Calculated properties

| Compound | System | Method | Remark | Hirshfeld (stockholder) charge of the reacting silicon atom in the activated complex [e] | Hirshfeld (stockholder) charge of the reacting chlorine atom in the activated complex [e] |
|---|---|---|---|---|---|
| F/NH-terminated a-Si₃N₄ (4.3 F/nm², 4.3 NH/nm²) | etch step (*N)3SiF + Cl(g) → (*N)2SiClF + *N• (Cl• breaking the Si-N back bond, from the Si side), pre-reaction Si–F 1.58 Å, Si–N 1.73/1.77/1.80 Å at the reacting Si, 1.80 Å bond cleaved, 1.16 nm² in-plane cell | r2SCAN+rVV10 | one patch of a glass that a learned potential made; one site of one small amorphous model; the surface is metastable, as it has a lower form | 0.48 | -0.13 |